Simulation summary

Hg8Cd7SbO16 (C2/m) was studied in hybrid DFT (HSE06), where its enthalpy of formation equals -0.7 eV per atom.
Within DFT (r2SCAN), ordered In₀.₅Al₀.₅Bi (I4̄2d) is found to have a mean atomic volume of 35 Å3/atom.
Experiment gives Cr3C2 (Pnma) a formation enthalpy of -85.4 kJ/mol (298 K). orthorhombic Cr₃C₂ was studied in DFT-PBEsol, where its enthalpy of formation equals -0.2 eV per atom.
Within HSE06+D3, CSe₁₅O₃₂ (Cm) is found to have an enthalpy of formation of -0.7 eV per atom.
MgRb₂Br₄ (I4/mmm) was studied in r²SCAN+rVV10, where its density equals 3.66 g/cm^3, its ΔE vs. competing phases equals 8 meV/atom and its atomization energy per atom equals 3.23 eV per atom.
BaZrB₂O₆ (R3̄c) was studied in hybrid DFT (HSE06), where its theoretical direct band gap equals 6.04 eV.
Within the study of adsorption in HSE06+D4 (starting from r²SCAN+rVV10's structures), the (102) surface of Ga4GeSb2Se (I-42m) is found to have a CO adsorption energy (HSE06+D4) of -0.44 eV.
Lu3TaO7 (C2221) was studied in hybrid DFT (HSE06), where its theoretical direct band gap equals 5.30 eV, its theoretical E_g (with SOC) equals 5.07 eV, its density equals 9.61 g/cm^3 and its ΔE vs. competing phases equals 11 meV/atom.
Ca16Mg7MoBi16 (P1) was studied in r²SCAN+rVV10, where its mean atomic volume equals 31 Å3/atom.
an ordered Mg₀.₂Zn₀.₈Se(112̄0) slab (P3m1) was studied in DFT (r2SCAN), where its r2SCAN molecular adsorption energy of H₂ equals -0.13 eV.
Within DFT (r2SCAN), ReCa₄N₄ (P1̄) is found to have a mean atomic volume of 15 Å3/atom.
V₅Nd₄Si₄O₂₂ (P1̄) was studied in r²SCAN+U (remark: 4f moments left out; the magnetic order is undecided), where its largest site-resolved magnetic moment equals 1.53 μ_B, its net magnetization equals 0.26 T and its energy change from FM to the most stable non-FM ordering equals 0.0 meV per magnetic atom.
CuCa (Pnma) was studied in r²SCAN+rVV10, where its mean atomic volume equals 23 Å3/atom.
orthorhombic Mo₃Sc₂O₁₂ was studied in DFT (r2SCAN), where its self-trapped electron level depth equals 1.67 eV, its energy gain on self-trapping of an excess electron equals 0.59 eV and its energy gain from electron self-localization on a metal or metalloid atom equals 0.59 eV.
an Al₁₅Ca₄(0001) slab (R3̄m) (alternate slab termination) was studied in DFT (r2SCAN), where its surface energy per unit area equals 0.6 J/m2.
Within DFT (r2SCAN), Nb₂TiB₄ (Immm) is found to have a shear modulus of elasticity of 226 GPa and a tensile modulus of 530 GPa.